| Compound | Space group | Case | Functional | Remark | Result |
|---|---|---|---|---|---|
| Pt₃Ge₂ | Cmcm | r2SCAN structure, axes a < c < b | HSE06 + Boltzmann transport with a constant relaxation time | the same calculation in r2SCAN missed its lab check on Hall coefficients for a constant mean free path; a component's sign depends on the scattering that is assumed | ordinary RH at 295 K (H ∥ a, low-field limit, negative if electron-like) -0.838 ×10⁻¹⁰ m³/C; ordinary Hall effect (OHE) coefficient in a weak b-axis magnetic field at 295 K (negative for electrons) -1.85 ×10⁻¹⁰ m³/C; low-field ordinary Hall coefficient RH at 295 K for B ∥ c -0.154 ×10⁻¹⁰ m³/C; direction-averaged ordinary low-field Hall coefficient RH at 295 K (negative for electrons) -0.947 ×10⁻¹⁰ m³/C |
| RhSn₄ | I4₁/acd | r2SCAN structure | LAK + Boltzmann transport with a constant relaxation time | the same calculation in r2SCAN missed its lab check on Hall coefficients for a constant mean free path; a component's sign depends on the scattering that is assumed | ordinary RH at 295 K (H ∥ a, low-field limit, negative if electron-like) 6.25 ×10⁻¹⁰ m³/C; low-field ordinary Hall coefficient RH at 295 K for B ∥ c 3.15 ×10⁻¹⁰ m³/C; direction-averaged ordinary low-field Hall coefficient RH at 295 K (negative for electrons) 5.22 ×10⁻¹⁰ m³/C |